| formula | space group | theory | result |
|---|---|---|---|
| In₅As₃Se₃ | #8 | HSE06 | calculated least direct gap 1.00 eV; calculated band gap with spin-orbit coupling 0.89 eV |
| KSbTeO₆ | #188 | r2SCAN+rVV10 | calculated least direct gap 3.70 eV |
| LaCrOS2 | Pnma | HSE06 | calculated least direct gap 2.26 eV; calculated band gap with spin-orbit coupling 2.07 eV |
| Zn₂GeSe₄ | #121 | HSE06 | calculated least direct gap 2.54 eV |
| Rb₂SnTeSe₂ | #12 | HSE06+D3 | calculated least direct gap 2.29 eV; calculated band gap with spin-orbit coupling 2.18 eV; density 4.40 g/cm³; energy above competing phases 14 meV/atom |
| Sr2SnSe4 | Ama2 | HSE06 | calculated least direct gap 2.90 eV |
| Ruddlesden-Popper Ba₂PbO₄ | #139 | HSE06 | calculated least direct gap 3.15 eV |
| Sr₃In₂P₄ | #58 | HSE06 | calculated least direct gap 1.33 eV; calculated band gap with spin-orbit coupling 1.32 eV |